Calculated properties

- 2H-MoSe2 (P63/mmc): r2SCAN+rVV10 energy separation between the two highest valence bands 0.34 eV
- ZrTe6Cl6 (Pbcm): r2SCAN+rVV10 energy separation between the two highest valence bands 0.00 eV
- Sr3As14 (No. 14): r2SCAN+rVV10 energy separation between the two highest valence bands 0.00 eV
- K2HgZn2Se4 (C2/m): r2SCAN+rVV10 energy separation between the two highest valence bands 0.80 eV
- PaK3S8 (No. 121): r2SCAN+rVV10 energy separation between the two highest valence bands 0.31 eV
- C14H10N2NiO4S4 (P-1): r2SCAN+rVV10 energy separation between the two highest valence bands 0.09 eV
- DyCoC6N6 (No. 194): DFT (r2SCAN) energy separation between the two highest valence bands 0.00 eV
- RbAs2Se4 (No. 2): r2SCAN+rVV10 energy separation between the two highest valence bands 0.29 eV
- tetragonal TiZn2O4: DFT (r2SCAN) energy separation between the two highest valence bands 0.00 eV
- Ca4Li3KCl12 (No. 204): r2SCAN+rVV10 energy separation between the two highest valence bands 0.00 eV
- C7H8N2O2 (No. 9): r2SCAN+rVV10 energy separation between the two highest valence bands 0.00 eV
- Rb2Hg3Br8 (C2/m): r2SCAN+rVV10 energy separation between the two highest valence bands 0.11 eV
- UY2Ca3As6 (No. 12): r2SCAN+rVV10 energy separation between the two highest valence bands 0.00 eV
- WCa3O5Cl2 (No. 62): DFT (r2SCAN) energy separation between the two highest valence bands 0.00 eV
- AuCs2H (No. 63): r2SCAN+rVV10 energy separation between the two highest valence bands 1.65 eV
- C3H14N2O11S2U (P-1): r2SCAN+rVV10 energy separation between the two highest valence bands 0.00 eV
- UZnO4 (No. 65): DFT (r2SCAN) energy separation between the two highest valence bands 0.45 eV
- C18H16O5 (No. 2): r2SCAN+rVV10 energy separation between the two highest valence bands 0.00 eV
- ZrCaRbF7 (No. 63): DFT (r2SCAN) energy separation between the two highest valence bands 0.00 eV
- SbP5O15 (No. 11): r2SCAN+rVV10 energy separation between the two highest valence bands 0.00 eV
- C7H2BrCl2N (No. 14): r2SCAN+rVV10 energy separation between the two highest valence bands 0.00 eV
- BaKI3 (No. 63): r2SCAN+rVV10 energy separation between the two highest valence bands 0.04 eV
- Rb2K2OI2 (I4/mmm): r2SCAN+rVV10 energy separation between the two highest valence bands 0.00 eV
- PtH14C10O4 (No. 2): r2SCAN+rVV10 energy separation between the two highest valence bands 0.68 eV